Pd3Se (space group Cmcm)
functional: PET-OMat-S (machine-learned potential)
enthalpy of formation: -0.16 eV per atom

CaSn2Te3 (space group P-3m1)
functional: LDA
remark: doubtful: it includes the strain energy of another functional's geometry
enthalpy of formation: -0.69 eV per atom

LaPd4Al2 (space group I4/mmm)
functional: HSE06
remark: doubtful: it includes the strain energy of another functional's geometry
enthalpy of formation: -1.02 eV per atom

YB2C2 (space group I4/mcm)
functional: HSE06
remark: doubtful: it includes the strain energy of another functional's geometry
enthalpy of formation: -0.51 eV per atom

ordered La3AsSb0.5P0.5Bi (space group C2/m)
functional: PBEsol
enthalpy of formation: -1.31 eV per atom

YRhGe (space group Pnma)
functional: r2SCAN
enthalpy of formation: -1.06 eV per atom

ordered Mg0.5Zn2.5Hf2 (space group P4/mmm)
functional: optPBE-vdW
remark: doubtful: it includes the strain energy of another functional's geometry
enthalpy of formation: -0.15 eV per atom

Mg2Ir2LiZn3 (space group C222)
functional: PET-OMAD-S (machine-learned potential)
enthalpy of formation: -0.27 eV per atom